Calculated properties

## 180° domain wall lying on (11-20) in R3c LiNb₀.₈₆₄Ta₀.₁₃₆O₃, the Y wall, one random arrangement of 220 sites
r2SCAN+rVV10 results
⟨d(Li)⟩ in the domain interior: 2.133 angstrom
⟨d(Nb)⟩ in the domain interior: 2.002 angstrom
⟨d(Ta)⟩ in the domain interior: 1.996 angstrom
average bond length of Li at the domain wall: 2.147 angstrom
average bond length of Nb at the domain wall: 1.991 angstrom
average bond length of Ta at the domain wall: 1.986 angstrom